rev-vdW-DF2 gives SiHCl3 adsorbed on Si-terminated IrSi(011) (axes b < a < c) precovered with 3.8 PF3 per nm² (1.57 nm² cell) (remark: this method missed its lab check on clean surfaces) an E_ads (negative if bound) of -0.34 eV and a coverage-induced change in adsorption energy from the clean surface (positive if weaker) of 0.13 eV.
ωB97X-D3(BJ) gives the transition state of the gas-phase ligand exchange MoOCl4 + In(CH3)3 → MoO(CH3)Cl3 + In(CH3)2Cl (singlet path) a r(In–Cl) for the bond being formed of 2.60 angstrom and a Mayer bond order of the developing indium–chlorine bond of 0.27.